1. Al₂NP in P3m1, biaxial ε∥ = +1%, (0001) plane: PET-MAD-S 1.6 (machine-learned potential) atomic volume 15.1 Å³/atom